Task: estimate the r2SCAN+rVV10 result for the etch step (*O)3Si(OH) + HCl(g) + H2O(g) → (*O)3SiCl + H2O(g) + H2O(g) (HCl replacing OH, with H2O as the proton's relay) on a-SiO$_2$ surface, OH coverage 4.1 nm⁻² (starting geometry around one Si atom: Si-O bonds of 1.59, 1.61, 1.64 and 1.65 Å, in a cell of 1.45 nm²) (remark: not checked against measurements; a proton is already shared or passed in the adsorbed state; one patch of a glass that a learned potential made; one site of one small amorphous model; the surface is metastable, as it has a lower form).
Answer: combined adsorption energy of the two reactant molecules before reaction (negative = exothermic) -1.20 eV

Q: What does ωB97M-V//r2SCAN+rVV10 give for the reaction N-SiH2Cl* + NH3 + NH3 → N-SiH2(NH2)* + NH3·HCl (co-reactant's ligand exchange; following N-H* + SiH2Cl2 → N-SiH2Cl* + HCl; the grafted Si is bonded to one NH of the surface) on β-Si$_3$N$_4$ (0001) surface with NH$_2$ and NH densities of 6.0 and 6.0 nm⁻², respectively (1.50 nm² supercell) (remark: not checked against measurements)?
A: The ΔE$_{coads}$, both molecules before reaction, negative means bound is -0.62 eV and the E$_{rxn}$ with the gaseous product still adsorbed, relative to the separated reactants is -0.47 eV.